First-principles data

At the transition-state theory on rev-vdW-DF2//r2SCAN+rVV10 (no better than guessing on published processes) level, the initial uptake of bis(cyclopentadienyl)ruthenium after the inhibitor aniline (100 Pa; a full layer wherever it stays) on bare TiN(100) versus amorphous Si3N4 with 4.3 NH2 and 4.3 NH per nm² (precursor at 10 Pa) (remark: this method missed its lab check on sticking probabilities; first steps on ideal surfaces, not a film's selectivity; one patch of a glass that a learned potential made; the slab has a lower form; this approach missed its lab check on selectivity; uptake on TiN(100) may be too low) shows a log10 of the uptake rate on TiN(100) over that on Si3N4 (150 °C) of -18.8, a log10 of the uptake rate on TiN(100) over that on Si3N4 (250 °C) of -15.1 and a log10 of the uptake rate on TiN(100) over that on Si3N4 (350 °C) of -12.5.